{"compound": "isolated neutral Ag–Bi diatomic system", "system": "lowest electronic state found, positive if the Bi end is positive", "method": "scalar-relativistic r2SCAN", "dipole moment μ at an interatomic distance of 0.9 Å [D]": 1.90, "dipole moment μ at an interatomic distance of 1 Å [D]": 2.20, "dipole moment μ at an interatomic distance of 1.1 Å [D]": 1.20, "dipole moment μ at an interatomic distance of 1.2 Å [D]": -0.62, "dipole moment μ at an interatomic distance of 1.3 Å [D]": 0.43, "dipole moment μ at an interatomic distance of 1.4 Å [D]": 0.58}